Calculated properties

| Compound | Symmetry | Case | Functional | Result |
|---|---|---|---|---|
| ScNb4C4H | I4/m | spin-orbit: if heavy | DFT (r2SCAN) | Allen-Dynes logarithmic average frequency ωln (r2SCAN, any SOC correction included) 31.4 meV; clean-limit London penetration depth (r2SCAN, with any spin-orbit correction) 60 nm; ξ0 (clean limit, r2SCAN + any SOC correction) 26 nm; r2SCAN Fermi-surface spread of the superconducting gap Δk, including any spin-orbit correction 38 %; λ⟨ω²⟩ (r2SCAN, with any SOC correction) 1624 meV² |
| MgTiN2 | R-3m | - | hybrid DFT (HSE06) | calculated minimum direct energy gap 2.56 eV |
| MgNiO3 | R-3 | temperature: 300 | DFT (r2SCAN) | c-axis lattice thermal conductivity at 300 K from the Boltzmann transport equation with r2SCAN 18.63 W/mK; r2SCAN lattice thermal conductivity to linear CTE ratio κL/α at 300 K 3.55 MW/m |
| CuB6AsSe (010) | Pmna | - | DFT (r2SCAN) | surface energy per unit area 0.18 J m⁻² |